Computed values

| Formula | Symmetry | Method | Net moment [μB/atom] |
|---|---|---|---|
| ZrSeS | P3m1, #156 | r²SCAN+rVV10 | 0.00 |